| Compound | Space group | Functional | Result |
|---|---|---|---|
| monoclinic Rb2K2Hg2O | C2/m | r²SCAN | R at λ = 450 nm 23 %; R at λ = 550 nm 25 %; R at λ = 633 nm 30 %; R at λ = 650 nm 31 % |
| defect chalcopyrite ZnIn2Te4 | - | r2SCAN shifted to the HSE06 gap+SOC | ordinary index no at 589 nm (E ⊥ c) 3.53; refractive index nc at 589 nm 3.44 |
| La3Rh2Au4 | C2/m | r²SCAN | electron occupation of the 5d subshell per lanthanum atom 2.1; centroid of the occupied La 5d PDOS (EF = 0) -2.74 eV; electron occupation of the 4f subshell per lanthanum atom 0.2; centroid of the occupied La 4f PDOS (EF = 0) -2.15 eV; electron occupation of the 4d subshell per rhodium atom 8.4; centroid of the occupied Rh 4d PDOS (EF = 0) -1.99 eV |
| L21 CeCu2In | - | r²SCAN | C11 137 GPa; C12 50.7 GPa; C44 34.5 GPa |